Simulation summary

1. Ti2CO2 (space group Cmmm): r2SCAN+rVV10 formation energy per atom -2.39 eV/atom
2. tetragonal CuInMgSe4Zn (space group I-4, tetragonal): r2SCAN+rVV10 bulk modulus 61 GPa
3. Na4Li7Cu3SnTe9 (space group C2221): HSEsol computed bandgap 1.09 eV
4. ZnMo4O8 (space group C2): r2SCAN+U formation energy per atom -1.81 eV/atom